Calculated properties

1. gas-phase silylation MoHCp(CO)3 + Si2H6 → Mo(SiH3)Cp(CO)3 + SiH4: r2SCAN-D4//ωB97X-D3(BJ) (remark: not checked against measurements) activation enthalpy at 298 K (from separated reactants, singlet path) 253.2 kJ/mol